DFT results

Task: estimate the r²SCAN+D3(BJ) result for a substitutional tantalum impurity at the tungsten site (site 2 of 2) in W₂TiMoSe₈ [Cm, no. 8] (1 in 4).
Answer: a-axis lattice constant 26.34 Å, lattice parameter b 3.352 Å, cell length c 5.850 Å, doped-site bond distance d_avg, averaged over the 6 nearest neighbours 2.564 Å and volume change per atom 0.992 %

Q: What does rVV10 give for a substitutional chromium impurity at the sulfur site in GaS [R3̄m, no. 166] (25% Cr)?
A: The a-axis lattice constant is 3.613 Å, the cell length c is 22.01 Å, the doped-site bond distance d_avg, averaged over the 3 nearest neighbours is 2.207 Å and the volume change per atom is -7.672 %.

Task: estimate the r2SCAN meta-GGA result for a substitutional gallium impurity at the tin site in Ca₂SnO₄ [Imma, no. 74] (1 in 4).
Answer: a-axis lattice constant 6.432 Å, lattice parameter b 6.609 Å, cell length c 9.488 Å, doped-site bond distance d_avg, averaged over the 6 nearest neighbours 2.064 Å and volume change per atom -1.558 %

Task: estimate the r2SCAN meta-GGA result for a substitutional phosphorus impurity at the bismuth site in In₂AsBi [P4̄m2, no. 115] (1 in 8).
Answer: a-axis lattice constant 4.499 Å, cell length c 6.405 Å, doped-site bond distance d_avg, averaged over the 4 nearest neighbours 2.596 Å and volume change per atom -2.571 %

Task: estimate the r2SCAN meta-GGA result for Pb substituting for Pd (next to 10 Pd and 4 Te) in Pd13Te3 [Fd-3m] (1 in 26).
Answer: a-axis lattice constant 12.92 Å, doped-site bond distance d_avg, averaged over the 14 nearest neighbours 3.036 Å and volume change per atom 3.092 %

Q: What does r2SCAN meta-GGA give for MgSc₄AgZn₂ [R3̄m, no. 166]?
A: The a-axis lattice constant is 4.823 Å and the cell length c is 23.67 Å.

Task: estimate the r2SCAN meta-GGA result for K2CdGeO4 [I-4].
Answer: a-axis lattice constant 5.927 Å and cell length c 7.546 Å

Task: estimate the r2SCAN meta-GGA result for HfRuGa [P6̄2m, no. 189].
Answer: a-axis lattice constant 7.034 Å, cell length c 3.367 Å, crystallographic density Dx 12.06 g/cm3, mean NN distance 2.599 Å and min. internuclear distance 2.483 Å

Q: What does HSE06 hybrid DFT give for Ga₄AlAsSb₄ [Cm, no. 8]?
A: The a-axis lattice constant is 14.19 Å, the lattice parameter b is 4.288 Å, the cell length c is 10.48 Å, the crystallographic density Dx is 5.199 g/cm3, the mean NN distance is 2.584 Å and the β (conventional cell) is 119.6 °.

Q: What does HSE06 hybrid DFT give for FrRb₄H₅ [Immm, no. 71]?
A: The a-axis lattice constant is 4.322 Å, the lattice parameter b is 6.166 Å, the cell length c is 21.69 Å, the crystallographic density Dx is 3.275 g/cm3, the mean NN distance is 3.002 Å and the min. internuclear distance is 2.967 Å.

Q: What does DFT (PBEsol) give for HgMg₃Te₄ [Cm, no. 8]?
A: The a-axis lattice constant is 7.921 Å, the lattice parameter b is 4.583 Å, the cell length c is 15.09 Å, the crystallographic density Dx is 4.827 g/cm3, the mean NN distance is 2.793 Å and the mean bond length at the Mg site for 4-fold coordination is 2.792 Å.

Q: What does r2SCAN meta-GGA give for Te substituting for As in K4Na2AsBi [P-6m2] (1 in 4)?
A: The a-axis lattice constant is 5.584 Å, the cell length c is 10.98 Å, the doped-site bond distance d_avg, averaged over the 11 nearest neighbours is 3.664 Å and the volume change per atom is 3.349 %.

Q: What does r2SCAN meta-GGA give for Al₂B₂PSb₃ [P1, no. 1]?
A: The a-axis lattice constant is 3.900 Å, the lattice parameter b is 6.872 Å, the cell length c is 7.342 Å, the crystallographic density Dx is 4.578 g/cm3, the mean NN distance is 2.277 Å and the mean bond length at the Sb site for 4-fold coordination is 2.471 Å.

Task: estimate the r2SCAN meta-GGA result for a substitutional gallium impurity at the silicon site in CrB-type ZrSi (1 in 12).
Answer: a-axis lattice constant 3.775 Å, lattice parameter b 9.984 Å, cell length c 3.765 Å, doped-site bond distance d_avg, averaged over the 9 nearest neighbours 2.748 Å and volume change per atom 0.699 %

Q: What does r2SCAN meta-GGA give for In₄GaAlP₆ [P3m1, no. 156]?
A: The a-axis lattice constant is 4.072 Å and the cell length c is 20.00 Å.

Task: estimate the DFT (PBEsol) result for layered α-LiAlO₂.
Answer: a-axis lattice constant 2.803 Å, cell length c 14.19 Å, crystallographic density Dx 3.401 g/cm3, mean NN distance 1.962 Å and mean bond length at the Al site for 6-fold coordination 1.915 Å
In experiments on it, a = 2.801, c = 14.214 Å (α, NaHF2 type) and the density is 3.41 g/cm³ (α).

Task: estimate the r²SCAN+rVV10 result for trigonal GeSb₄Te₇.
Answer: a-axis lattice constant 4.275 Å and cell length c 23.84 Å
In the lab, it shows a = 4.25, c = 23.852 Å (trigonal).

Q: What does r2SCAN meta-GGA give for BeCu₂I₄ [I4̄2m, no. 121]?
A: The a-axis lattice constant is 6.056 Å and the cell length c is 11.33 Å.

Q: What does r2SCAN meta-GGA give for a substitutional phosphorus impurity at the selenium site (next to 2 Mn and 3 Ni) in a sheet of MnCoNiSe₃ (1 in 18) (remark: doubtful: the cells may be in different spin or electronic states, so their differences needn't come from the stated change)?
A: The a-axis lattice constant is 3.637 Å, the lattice parameter b is 10.50 Å, the z_max − z_min of the atomic positions is 3.402 Å and the ΔA_atom/A_atom is 1.956 %.

Q: What does r2SCAN meta-GGA give for a substitutional tantalum impurity at the tungsten site in WN₂ [Fd3̄m, no. 227] (1 in 8)?
A: The a-axis lattice constant is 8.548 Å, the doped-site bond distance d_avg, averaged over the 4 nearest neighbours is 1.915 Å and the volume change per atom is 1.570 %.

Task: estimate the r2SCAN meta-GGA result for Sn substituting for Mo in MoP [P3m1] (1 in 18).
Answer: a-axis lattice constant 3.266 Å, cell length c 3.194 Å, doped-site bond distance d_avg, averaged over the 6 nearest neighbours 2.606 Å and volume change per atom 2.326 %

Task: estimate the DFT (PBEsol) result for a (100)-oriented film of ZrPd₂Cu (about 8 Å thick ({110} on the underlying tetragonal axes)).
Answer: a-axis lattice constant 3.945 Å, lattice parameter b 7.795 Å, mean NN distance 2.720 Å and z_max − z_min of the atomic positions 5.917 Å

Q: What does r2SCAN meta-GGA give for a substitutional hafnium impurity at the lanthanum site in La₂Cu₂O₅ [Pbam, no. 55] (1 in 8)?
A: The a-axis lattice constant is 5.494 Å, the lattice parameter b is 10.59 Å, the cell length c is 3.838 Å, the doped-site bond distance d_avg, averaged over the 10 nearest neighbours is 2.524 Å and the volume change per atom is 0.394 %.

Task: estimate the r2SCAN meta-GGA result for a substitutional lead impurity at the silver site (next to 6 Al and 3 Y) in YAgAl [P31m, no. 157] (1 in 9).
Answer: a-axis lattice constant 7.355 Å, cell length c 4.172 Å, doped-site bond distance d_avg, averaged over the 9 nearest neighbours 2.966 Å and volume change per atom 2.117 %